Computed values

Crystal & Case & Method & Remark & Magnitude of the difference between its faces' vacuum levels [eV] \\
\hline
slab model of the tetragonal Hf$_{0.5}$Zr$_{0.5}$O$_2$ (110) surface (P42/nmc, free-standing, 6 cation layers) & hkl relative to a 3.6 Å × 3.6 Å × 5.2 Å cell, alternating Hf and Zr cation planes, each surface covered with 2 HCl per 26 Å² cell & LDA on r²SCAN+rVV10 geometries & not checked against measurements; it may have no barrier to the lower form; sensitive to the arrangement of H; only metastable & 0.01 \\
free-standing (110) slab of monoclinic (P21/c) HfO$_2$ with 8 cation layers & 3 HF adsorbed on each surface per 38 Å² cell & LDA on r²SCAN+rVV10 geometries & not checked against measurements; sensitive to the arrangement of H & 0.00 \\
a free-standing (-101) film of 8 cation layers cut from monoclinic (P21/c) ZrO2 & with 3 H2O taken up on each face per 35 Å² cell & r²SCAN on r²SCAN+rVV10 geometries & not checked against measurements; sensitive to the arrangement of H & 0.00 \\